Computed values

Task: estimate the r2SCAN+rVV10 result for Co4Si5 [P2_1/m, no. 11].
Answer: electronic DOS in a window of about ±0.4 eV centered on the Fermi energy 0.317 states/eV per atom

Q: What does OFR2 give for Fe8Co2Si [C2/m, no. 12]?
A: The electronic DOS in a window of about ±0.4 eV centered on the Fermi energy is 0.682 states/eV per atom, the spin polarization around the Fermi energy is -20.81 % and the maximum local spin moment is 2.579 μB.